Simulation summary

1. aqueous Si–O cleavage intermediate of Si(OH)2F-OSiH3 (cluster model for SiO2) with H2F3⁻ as the attacking species, 3 further explicit waters, etchant at 1 mol/L, associative path; at this point: adduct: B3LYP-D4/C-PCM distance between the central Si and the leaving O 1.664 Å